We ran HSE06 + transition-state theory with r2SCAN prefactors on oxygen vacancy in amorphous InGaZnO₄ (cooling rate 3 K/ps) (168-atom sample no. 2) (remark: a learned potential made the glass; not checked against measurements; corrected for the glass's own relaxation) and found that its Arrhenius activation energy of the defect diffusivity (q = +2, 100–400 °C) is 1.57 eV and its log10 of the diffusion prefactor in cm²/s (charge +2, 100 to 400 °C) is 0.6.